{"compound": "tetragonal KCsBr₂", "space_group": "P4/mmm, #123", "method": "SevenNet-l3i5 (machine-learned potential)", "remark": "doubtful: the cell and its end members may not have kept one structure", "mixing enthalpy with respect to Pm3̄m KBr and Pm3̄m CsBr [meV per atom]": 21.72}